Task: estimate the rVV10 result for NaCl-type SnTe (-2.4% uniaxial strain along [001]).
Answer: E_strain 8.146 meV/atom and uniaxial stress (tension positive) -2.981 GPa

Task: estimate the PET-OMat-S (machine-learned potential) result for CaZrSiGeO7 (P1, No. 1) (-0.8% biaxial strain in the (001) plane).
Answer: E_strain 1.106 meV/atom and mean in-plane stress (negative in compression) -1.665 GPa

Q: What does MACE-MPA-0 (machine-learned potential) give for NbGe2 (I4/mmm) (+1.5% biaxial strain in the (001) plane)?
A: The E_strain is 6.644 meV/atom and the mean in-plane stress (negative in compression) is 4.287 GPa.

Task: estimate the MACE-MPA-0+D3(BJ) (machine-learned potential) result for Na2SrSe2 (P-3m1) (+1% biaxial strain in the (11-20) plane).
Answer: E_strain 1.104 meV/atom and mean in-plane stress (negative in compression) 0.644 GPa